Formula, Case, Theory, Remark, Lower limit of log10 of the uptake rate on ruthenium (0001) over that on hydrogen-terminated Si3N4 at 150 °C, "Upper limit of the uptake-rate contrast in decades, Ru(0001) over H-terminated Si3N4, at 150 °C"
bare Ru(0001) versus β-Si3N4(0001) with 6.0 Si-H and 6.0 NH per nm², "initial uptake of tricarbonyl(2,3-dimethylbutadiene)ruthenium with no inhibitor, precursor supplied at 10 Pa", transition-state theory on optB88-vdW//r2SCAN+rVV10 (no better than guessing on published processes), "r2SCAN+rVV10 missed its lab check on sticking probabilities; first steps on ideal surfaces, not a film's selectivity; the limits are for a further step that takes 1 s or no time; this approach missed its lab check on selectivity; uptake on Ru(0001) may be too high", 20.6, 22.0